optB88-vdW//r²SCAN+rVV10 predicts that the reaction [C5H7O2]* + RuCpEt(CO)2 → Et* + [C5H7O2]Ru(C5H5)(CO)2* (RuCpEt(CO)2 = dicarbonyl(cyclopentadienyl)(ethyl)ruthenium) at a full inhibitor layer of acetylacetone (enol) (bound by Hacac → C5H7O2* + ½ H2; 3.4 per nm²) on clean (100)-oriented TiN surface (lateral cell area: 1.78 nm²) (remark: not checked against measurements; from a constrained structure, not a true saddle; its electronic state is in doubt) has an E<sub>a</sub> from the adsorbed state of 4.91 eV. ωB97M-V//r²SCAN+rVV10 predicts that the reaction O-[C3H9Si]* + Ru(EtCp)2 → O-Ru(EtCp)* + [C3H9Si]EtCp (Ru(EtCp)2 = bis(ethylcyclopentadienyl)ruthenium) at a full inhibitor layer of (dimethylamino)trimethylsilane (bound by SiMe3(NMe2) + H* → SiC3H9* + C2H7N; 3.1 per nm²) on hydroxylated (-111) surface of monoclinic HfO<sub>2</sub> with terminal and bridging OH coverages of 2.3 and 2.3 nm⁻², respectively (lateral cell area: 1.31 nm²) (remark: not checked against measurements; from a constrained structure, not a true saddle) has a transition-state energy relative to the separated reactants of 5.40 eV.